Computed values

Cs2CdNiF6 (#225), neutral F interstitial, 30 atoms/cell
functional: DFT (PBEsol)
remark: not the ground state
total magnetic moment per cell: 7 Bohr magnetons
highest spin magnetic moment among all atomic sites: 1.802 Bohr magnetons

VInF3 (#221), Mo at the vanadium position, substituted fraction x = 1/6
functional: r2SCAN meta-GGA
remark: doubtful: the k-mesh, or the interpolation on it, may be too coarse
total magnetic moment per cell: 0.344 Bohr magnetons